Calculations on the Si_O defect in HZO (HfZrO4) [Cmmm] (site 4g, first coordination shell of 1 Hf and 2 Zr, d_avg = 2.10 Å) with DD-RSH-CAM yield a nearest-neighbor Si-Hf distance (charge state -2) of 2.50 Å, a Si displacement from the ideal lattice site, charge state -2 of 1.25 Å, a nearest-neighbor Si-Hf distance (charge state -3) of 2.52 Å, a Si displacement from the ideal lattice site, charge state -3 of 1.33 Å, a nearest-neighbor Si-Hf distance (charge state -4) of 2.48 Å and a Si displacement from the ideal lattice site, charge state -4 of 1.39 Å.